Simulation summary

formula, space group, method, result
monoclinic CuBS2, P2_1, r2SCAN, root-mean-square displacement of Cu along one axis at 298 K 0.116 angstrom; root-mean-square displacement of B along one axis at 298 K 0.101 angstrom; root-mean-square displacement of S along one axis at 298 K 0.094 angstrom
monoclinic SnBaS2, Pm, r²SCAN+rVV10, root-mean-square displacement of Ba along one axis at 298 K 0.102 angstrom; root-mean-square displacement of Sn along one axis at 298 K 0.115 angstrom; root-mean-square displacement of S along one axis at 298 K 0.112 angstrom
Ga5P3Te3, Pmm2, r²SCAN+rVV10, root-mean-square displacement of Ga along one axis at 298 K 0.096 angstrom; root-mean-square displacement of P along one axis at 298 K 0.087 angstrom; root-mean-square displacement of Te along one axis at 298 K 0.104 angstrom
orthorhombic Nb2O5, P2_12_12_1, r2SCAN, root-mean-square displacement of Nb along one axis at 298 K 0.074 angstrom; root-mean-square displacement of O along one axis at 298 K 0.099 angstrom
MnPO4·H2O, C2/c, r²SCAN+U, root-mean-square displacement of Mn along one axis at 298 K 0.073 angstrom; root-mean-square displacement of H along one axis at 298 K 0.159 angstrom; root-mean-square displacement of P along one axis at 298 K 0.070 angstrom; root-mean-square displacement of O along one axis at 298 K 0.095 angstrom
triclinic SrSi7P10, P1, r2SCAN, root-mean-square displacement of Sr along one axis at 298 K 0.169 angstrom; root-mean-square displacement of Si along one axis at 298 K 0.083 angstrom; root-mean-square displacement of P along one axis at 298 K 0.088 angstrom
cubic Sn2Co21B6, Fm-3m, r2SCAN, root-mean-square displacement of Co along one axis at 298 K 0.070 angstrom; root-mean-square displacement of Sn along one axis at 298 K 0.075 angstrom; root-mean-square displacement of B along one axis at 298 K 0.081 angstrom
orthorhombic Zn2NF, Pna2_1, r2SCAN, root-mean-square displacement of Zn along one axis at 298 K 0.118 angstrom; root-mean-square displacement of N along one axis at 298 K 0.104 angstrom; root-mean-square displacement of F along one axis at 298 K 0.156 angstrom
monoclinic CoBF5, C2/c, r²SCAN+U, root-mean-square displacement of Co along one axis at 298 K 0.117 angstrom; root-mean-square displacement of B along one axis at 298 K 0.122 angstrom; root-mean-square displacement of F along one axis at 298 K 0.159 angstrom
triclinic MoSc2CaO6, P1, r²SCAN+U, root-mean-square displacement of Ca along one axis at 298 K 0.079 angstrom; root-mean-square displacement of Sc along one axis at 298 K 0.066 angstrom; root-mean-square displacement of Mo along one axis at 298 K 0.059 angstrom; root-mean-square displacement of O along one axis at 298 K 0.077 angstrom
rhombohedral MgSO3·6H2O, R3, r²SCAN+rVV10, root-mean-square displacement of Mg along one axis at 298 K 0.121 angstrom; root-mean-square displacement of H along one axis at 298 K 0.185 angstrom; root-mean-square displacement of S along one axis at 298 K 0.138 angstrom; root-mean-square displacement of O along one axis at 298 K 0.156 angstrom
Cd4Te3S, Pmm2, r²SCAN+rVV10, root-mean-square displacement of Cd along one axis at 298 K 0.157 angstrom; root-mean-square displacement of Te along one axis at 298 K 0.138 angstrom; root-mean-square displacement of S along one axis at 298 K 0.130 angstrom
Sc2VO4(AsO4), I-4m2, r2SCAN, root-mean-square displacement of Sc along one axis at 298 K 0.070 angstrom; root-mean-square displacement of V along one axis at 298 K 0.060 angstrom; root-mean-square displacement of As along one axis at 298 K 0.062 angstrom; root-mean-square displacement of O along one axis at 298 K 0.090 angstrom
C5H9N2O8Tm, C2221, r²SCAN+rVV10, root-mean-square displacement of N along one axis at 298 K 0.192 angstrom; root-mean-square displacement of H along one axis at 298 K 0.271 angstrom; root-mean-square displacement of Tm along one axis at 298 K 0.091 angstrom; root-mean-square displacement of C along one axis at 298 K 0.145 angstrom; root-mean-square displacement of O along one axis at 298 K 0.149 angstrom
monoclinic MnAg3F7, Cm, r²SCAN+U, root-mean-square displacement of Ag along one axis at 298 K 0.138 angstrom; root-mean-square displacement of Mn along one axis at 298 K 0.107 angstrom; root-mean-square displacement of F along one axis at 298 K 0.150 angstrom
monoclinic ZnCu2SiTeS3, Cm, r2SCAN, root-mean-square displacement of Cu along one axis at 298 K 0.122 angstrom; root-mean-square displacement of Zn along one axis at 298 K 0.110 angstrom; root-mean-square displacement of Si along one axis at 298 K 0.084 angstrom; root-mean-square displacement of Te along one axis at 298 K 0.090 angstrom; root-mean-square displacement of S along one axis at 298 K 0.091 angstrom
triclinic GaS2, P-1, r²SCAN+rVV10, root-mean-square displacement of Ga along one axis at 298 K 0.117 angstrom; root-mean-square displacement of S along one axis at 298 K 0.123 angstrom
Cu2GeTe3, Imm2, r²SCAN+rVV10, root-mean-square displacement of Cu along one axis at 298 K 0.125 angstrom; root-mean-square displacement of Ge along one axis at 298 K 0.104 angstrom; root-mean-square displacement of Te along one axis at 298 K 0.105 angstrom
cubic Ir6Bi4O19, I23, r2SCAN, root-mean-square displacement of Bi along one axis at 298 K 0.135 angstrom; root-mean-square displacement of Ir along one axis at 298 K 0.057 angstrom; root-mean-square displacement of O along one axis at 298 K 0.084 angstrom
monoclinic SnHgCu2Te3Se, Cm, r²SCAN+rVV10, root-mean-square displacement of Cu along one axis at 298 K 0.141 angstrom; root-mean-square displacement of Hg along one axis at 298 K 0.157 angstrom; root-mean-square displacement of Sn along one axis at 298 K 0.112 angstrom; root-mean-square displacement of Te along one axis at 298 K 0.116 angstrom; root-mean-square displacement of Se along one axis at 298 K 0.116 angstrom
orthorhombic SnZnCu2Te2Se2, Fmm2, r²SCAN+rVV10, root-mean-square displacement of Cu along one axis at 298 K 0.133 angstrom; root-mean-square displacement of Zn along one axis at 298 K 0.122 angstrom; root-mean-square displacement of Sn along one axis at 298 K 0.104 angstrom; root-mean-square displacement of Te along one axis at 298 K 0.106 angstrom; root-mean-square displacement of Se along one axis at 298 K 0.105 angstrom
monoclinic Ir2Co3, C2/m, r2SCAN, root-mean-square displacement of Co along one axis at 298 K 0.068 angstrom; root-mean-square displacement of Ir along one axis at 298 K 0.060 angstrom
Ba2GeSi3O10, P21, r2SCAN, root-mean-square displacement of Ba along one axis at 298 K 0.096 angstrom; root-mean-square displacement of Ge along one axis at 298 K 0.080 angstrom; root-mean-square displacement of Si along one axis at 298 K 0.080 angstrom; root-mean-square displacement of O along one axis at 298 K 0.111 angstrom
CuInGeSe4, I-4, r²SCAN+rVV10, root-mean-square displacement of Cu along one axis at 298 K 0.133 angstrom; root-mean-square displacement of In along one axis at 298 K 0.112 angstrom; root-mean-square displacement of Ge along one axis at 298 K 0.105 angstrom; root-mean-square displacement of Se along one axis at 298 K 0.110 angstrom